Simulation summary

compound & case & theory & remark & lattice constant (fixed at the monolayer value under this strain) [angstrom] & electrostatic potential step change (top − bottom, in vacuum) [mV] & 2D switchable OOP polarization (half the absolute change in dipole moment per area) [pC/m] & barrier height along the sliding path [meV per unit cell] & energy barrier per unit area for interlayer sliding [meV/Å^2] & critical shear stress for interlayer sliding [MPa] \\
\hline
0°-aligned WSe$_{2}$ bilayer undergoing interlayer slip from AbA-BcB to AbA-CaC stacking & under -2% biaxial strain, stacking listed bottom to top, anions in uppercase & DFT (LDA) & not checked against measurements & 3.187 & 112.3 & 0.497 & 16.70 & 1.898 & 527 \\